Simulation summary

At the r2SCAN level, tetragonal BaLaPdSr₂ (P4/mmm) shows a 450 nm reflectance of 50 %, a 550 nm reflectance of 55 %, a 633 nm reflectance of 56 % and a 650 nm reflectance of 56 %.
According to HSE06, monoclinic GeScSe₃Tl (P2₁/m) has a calculated smallest direct band-gap energy Eg,dir of 1.66 eV, a calculated E_gap with SO coupling of 1.32 eV and a calculated lowest direct energy gap with spin–orbit effects of 1.62 eV.
At the r2SCAN level, orthorhombic Ba₃Li₄P₄ (Immm) shows a first-neighbor distance r(P–P) of 2.25 Å, a NN Li–P separation of 2.70 Å, a NN Li–Ba separation of 3.23 Å and a NN Ba–P separation of 3.26 Å.
According to r2SCAN, orthorhombic B₂Rh₂Y (Fddd) has an absorption cross section per unit volume of a small sphere in water from 400 to 700 nm of 14 μm²/μm³ and an absorption cross section per unit volume of a small sphere in water from 700 to 1350 nm of 8.7 μm²/μm³.
According to r²SCAN+U, trigonal Cl₆LiPuTl (P-31c) has a heat of formation of -1.87 eV/atom.
According to r2SCAN, hexagonal CGe₃Tb₅ (P6₃/mcm) has a ρλ figure of merit along the worst transport axis of 73.7 ×10⁻¹⁶ Ω m².
According to r²SCAN+rVV10, RbCaBiBr6 (P312) has a per-atom electron population of the occupied Rb(4p) states of 6.0, a barycentre of the filled part of the Rb 4p band referenced to the valence band edge Ev of -9.06 eV, a per-atom electron population of the occupied Bi(6s) states of 2.0, a barycentre of the filled part of the Bi 6s band referenced to the valence band edge Ev of -9.10 eV, a per-atom electron population of the occupied Bi(6p) states of 2.0 and a per-atom electron population of the occupied Br(4p) states of 5.6.
At the r2SCAN level, trigonal Ag₂LaSn₂Y (P3m1) shows a N(EF) with SOC of 0.12 per eV per atom.
According to r2SCAN, stannite CdCu₂S₄Sn has an electric field gradient Vzz at Sn of -1.49 ×10²¹ V/m², an electric field gradient asymmetry η at the tin nucleus of 0.00, an electric field gradient Vzz at S of 10.3 ×10²¹ V/m², an electric field gradient asymmetry η at the sulfur nucleus of 0.24, a magnitude of the S quadrupole coupling constant of 17.3 MHz and a highest nuclear quadrupole resonance frequency of sulfur of 8.71 MHz.
According to r2SCAN, monoclinic F₂NNaO₄S₂ (P2₁/c) has a hole effective mass along [001] of 3.6 m_e and an effective mass of holes in the b direction of 15 m_e.
At the r²SCAN+rVV10 level, KLiNpBr5 (C2/c) shows a magnetic polarization J of 0.17 T.
At the r2SCAN level, monoclinic Co₄Ge₄La₃ (C2/m) shows a heat of formation of -0.51 eV/atom.
At the r2SCAN level, Sc6NiZn5 (Cmmm) shows a volume of 18.0 Å³ per atom.
According to r²SCAN+rVV10, cubic La₃OY (Pm-3m) has a per-atom electron population of the occupied La(5d) states of 2.2, a mean energy of the filled lanthanum 5d states measured from the Fermi level of -1.14 eV, a per-atom electron population of the occupied La(4f) states of 0.1, a mean energy of the filled lanthanum 4f states measured from the Fermi level of -1.73 eV, a per-atom electron population of the occupied Y(4d) states of 1.7 and a mean energy of the filled yttrium 4d states measured from the Fermi level of -0.73 eV.
According to r²SCAN+U, monoclinic Ca₂NpO₆V (P2₁/c) has a per-atom electron population of the occupied O(2p) states of 4.9 and a barycentre of the filled part of the O 2p band referenced to the valence band edge Ev of -3.92 eV.
At the r2SCAN level, tetragonal Hf₂InNb (P4/mmm) shows a mean interband ε″ (800–2500 nm) of 24.